[r2SCAN+rVV10] GaBP₂ [I-42d, #122]: volume = 15.4 Å^3/atom
[optB86b-vdW] Sr₃BeIn₈I₃₂ [P1, #1]: volume = 44.2 Å^3/atom
[r²SCAN] Sr₃Cu₂In₃ [C2/m, #12]: volume = 28.1 Å^3/atom
[r²SCAN] Nb3Cu2Bi2 [I4/mmm]: volume = 20.9 Å^3/atom
[r²SCAN] CaBiOBr₂F [P4/nmm, #129]: volume = 21.4 Å^3/atom
[HSEsol] Fe₂₄TeS₄₇ [Pm, #6]: volume = 13.2 Å^3/atom
[r2SCAN+rVV10] Hg4Zn3BeSe8 [P1]: volume = 24.6 Å^3/atom
[r²SCAN] Pd4Hg5Sb [Cmmm]: volume = 19.0 Å^3/atom